Calculated properties

Compound	Space group	experimental value	Functional	Debye temperature ΘD from the average sound velocity [K]
Ag2GaSnSr	Imm2, orthorhombic	-	PBEsol	215.1
ordered Na0.5Li1.5Te	P-4m2, tetragonal	-	PBEsol	230.6
ordered GeTe0.25Se0.75	R3m, rhombohedral	-	LDA	273.8
CN2VW2	C2, monoclinic	-	PBEsol	701.3
MgO3Si	Ibam, orthorhombic	MgO3Si (phase not stated): Debye temperature = 710 K	SevenNet-0 (machine-learned potential)	519.5
AsLa2S	P4/mmm, tetragonal	-	PBEsol	303.4
Al2GaLuS6	R3m, rhombohedral	-	PBEsol	272.7
ordered Sn0.5Si0.5S2	I-4, tetragonal	-	LDA	238.4
Ti2Si3C5	Imm2	-	PBEsol	760.4
InZr3	Pmmm, orthorhombic	-	HSE06	286.7
GaAl3As3Sb	Pmm2	-	PET-MAD-S 1.6 (machine-learned potential)	333.8
Mn2Se4Si	Cmmm, orthorhombic	-	HSE06	310.4